derived from Berry phases for the Born charges (r²SCAN+U) predicts that beta-copper pyrovanadate has a largest principal Born charge of V of 4.72 e.